DFT results

When the reaction H* + H* → H2(g) (recombinative desorption) at neighbouring atoms of two dimers in one row (Si-H and Si-H) on H-covered Si(001)-2×1, with one C atom just under the site (2.36 nm² cell) is calculated with HSE06-D3(BJ)//r²SCAN+rVV10 (remark: r2SCAN+rVV10 missed its lab check on barriers), the activation energy is 2.73 eV and the backward barrier from the adsorbed products is 0.40 eV.
We ran RPBE//r²SCAN+rVV10 on the etch step (*NH)(*O)2SiF + H2O(g) → (*NH)(*O)SiF(OH) + *OH (H2O breaking the Si-O back bond; NH in place of one of the site's O neighbours) on hydroxylated (101) face of α-cristobalite (SiO2) bearing 4.9 Q³ silanols per nm² (1.63 nm² cell) (remark: r2SCAN+rVV10 missed its lab check on barriers; a higher saddle may lie on the way) and found that its barrier height ΔE‡ above the adsorbed pre-reaction complex is 1.89 eV, its ΔE_TS vs. isolated reactants is 1.55 eV and its energy barrier for the reverse reaction is 1.20 eV.
We ran r²SCAN+rVV10 on the reaction Ru(chd)(CO)3 → Ru(chd)(CO)2* + CO* (Ru(chd)(CO)3 = tricarbonyl(1,3-cyclohexadiene)ruthenium) at a full inhibitor layer of butanal (bound by butanal → C4H7O* + ½ H2; 5.6 per nm²) on clean TiN(100) (1.78 nm² cell) (remark: not checked against measurements; a structure isn't fully relaxed; from a constrained structure, not a true saddle; its electronic state is in doubt) and found that its barrier height measured from the adsorbed state is 5.40 eV.
When the reaction O-H* + HfCp2Cl2 → O-Hf(C5H5)2Cl* + HCl (HfCp2Cl2 = dichlorobis(cyclopentadienyl)hafnium) on a-TiO2 with a surface OH coverage of 4.1 per nm² (1.46 nm² cell) is calculated with ωB97M-V//r²SCAN+rVV10 (remark: r2SCAN+rVV10 missed its lab check on barriers; a lower path may exist; one patch of a glass that a learned potential made; the saddle covers only part of the step), the barrier height measured from the adsorbed state is 0.71 eV and the saddle-point energy relative to the isolated reactants is -0.81 eV.
We ran optB88-vdW//r²SCAN+rVV10 on the reaction C4H10O3P* + H* → BuPO3H2 at a full inhibitor layer of butylphosphonic acid (bound by BuPO3H2 + OH* → PC4H10O3* + H2O; 3.3 per nm²) on a-HfO2 with a surface OH coverage of 6.7 per nm² (1.19 nm² cell) (remark: r2SCAN+rVV10 missed its lab check on layers' densities and losses; an unconfirmed saddle; one patch of a glass that a learned potential made; other bonds change too) and found that its activation barrier is 0.68 eV.
We ran optB88-vdW//r²SCAN+rVV10 on the reaction N-H* + B2H6 → N-B2H5* + H2 on a-Si3N4 surface bearing 4.3 NH2 groups and 4.3 NH groups per nm² (1.16 nm² cell) (remark: r2SCAN+rVV10 missed its lab check on barriers; a higher saddle may lie on the way; its edge-sharing tetrahedra may be unusually reactive; one patch of a glass that a learned potential made; other bonds change too; the saddle may be that of another motion; the slab has a lower form) and found that its barrier height measured from the adsorbed state is 1.94 eV and its saddle-point energy relative to the isolated reactants is 1.47 eV.
We ran RPBE//r²SCAN+rVV10 on the reaction O-H* + Hf(NEtMe)4 → O-Hf(NEtMe)3* + HNEtMe (first ligand exchange) on hydroxylated monoclinic ZrO2(-111), with 4.5 bridging OH per nm² (1.33 nm² cell) (remark: r2SCAN+rVV10 missed its lab check on barriers; crowded by its periodic images) and found that its ΔE‡ (from the adsorbed state) is 0.60 eV, its energy of the transition state above the separated reactants is 1.66 eV and its backward barrier from the adsorbed products is 0.70 eV.
When the reaction aniline → NHPh* + H* (by N-H scission, opening one of the surface's Si-Si bonds) on Si(100) (2×1) reconstructed surface with every dimer atom capped by one Cl (1.18 nm² cell) is calculated with r²SCAN+rVV10 (remark: this method missed its lab check on barriers), the barrier height measured from the adsorbed state is 1.54 eV and the saddle-point energy relative to the isolated reactants is 1.15 eV.
We ran r²SCAN+rVV10 on the reaction [C2H5O]* + Mo(PhEt)2 → [C2H5O]Mo(PhEt)* + PhEt (Mo(PhEt)2 = bis(ethylbenzene)molybdenum) at a full inhibitor layer of ethanol (bound by EtOH + OH* → C2H5O* + H2O; 5.4 per nm²), less one molecule per cell, on a-Al2O3 with a surface OH coverage of 7.2 per nm² (1.11 nm² cell) (remark: not checked against measurements; crowded by its periodic images; from a constrained structure, not a true saddle; one patch of a glass that a learned potential made; the slab has a lower form; the top may be a constrained point on the way into the layer) and found that its barrier height measured from the adsorbed state is 3.06 eV.
We ran HSE06-D3(BJ)//r²SCAN+rVV10 on the reaction H* + H* → H2(g) (recombinative desorption) at neighbouring atoms of two dimers in one row (Ge-H and Ge-H) on H-covered Si(001)-2×1, with its top three layers of Ge (2.36 nm² cell) (remark: r2SCAN+rVV10 missed its lab check on barriers; no saddle was found) and found that its activation energy is 1.72 eV.